a free-standing (111) film of 2 cation layers cut from polar orthorhombic (Pca21) ZrO2, polar axis c, with 4 H2O taken up on each face per 46 Å² cell by r²SCAN+rVV10 (remark: not checked against measurements; includes the effect of the field from its faces' net charge) → excess normal force per unit width per face along the 7.17 Å cell edge (positive in tension) -0.51 N/m, surface excess stress per side of the slab, at right angles to the 7.17 Å cell axis (negative if compressive) 0.26 N/m, per-face excess shear stress magnitude along the 7.17 Å cell vector 0.32 N/m